Mg$_6$ZnGa$_2$ (P-62m) by HSE06 => bulk modulus B 47 GPa